First-principles data

- triclinic CHf₄N₅Ti₂ (P1, no. 1), C_N⁰ center (site 3 of 5), simulation box of 24 atoms: DFT (r2SCAN) D(E) averaged from about 0.4 eV below to about 0.4 eV above E_F 0.292 states/eV per atom
- monoclinic BCs₃P₂ (C2/c, no. 15): TASK computed minimum direct band gap 3.218 eV